## Zr4AuIn3 intermetallic (space group P4/mmm)
HSE06 results
electronic DOS in a window of about ±0.2 eV centered on the Fermi energy: 0.502 states/eV per atom
Voigt–Reuss–Hill shear modulus: 55.40 GPa
polycrystalline Young's modulus (Hill): 142.1 GPa
C11: 165.2 GPa
C12: 80.21 GPa
C13: 80.84 GPa

## Cs2LiInCl6 (space group Fm-3m)
optPBE-vdW results
calculated smallest valence-to-conduction band gap at the same k-point: 2.698 eV

## calcium bismuth tin oxide CaBi2SnO6 (space group P-6m2)
SevenNet-l3i5 (machine-learned potential) results
lowest optical phonon frequency at Γ (imaginary shown as negative): -142.9 cm⁻¹

## CoPd7B4 (space group Amm2)
PBEsol results
electronic DOS in a window of about ±0.4 eV centered on the Fermi energy: 0.531 states/eV per atom
degree of spin polarisation around EF: -8.62 %
largest on-site spin moment: 0.401 Bohr magnetons

## Cr3PtAu4 (space group P2/m)
r2SCAN results
formation energy: -0.10 eV atom⁻¹

## K3Tl3H4F2 (space group C2), in the Cs3K3H4F2 lattice
PBEsol results
CBM effective mass: 0.61 m₀

## RePtS2Se2 (space group Pm)
vdW-DF-cx results
remark: doubtful: it includes the strain energy of another functional's geometry
formation energy: -0.23 eV atom⁻¹

## C22H24S2 (space group P-1), at 1.5 GPa
HSE06+D3 results
distance from S to its farthest first-shell neighbor: 1.733 Å
relative volume change: -9.818 %